Calculated properties

F at the Σ9 (221)[1-10] symmetric tilt grain boundary in fcc Cu, 1.3 solute atoms per nm² | r2SCAN (remark: this method missed its lab check) | segregation energy from its most stable site in bulk Cu (negative if bound) (most stable site) -0.73 eV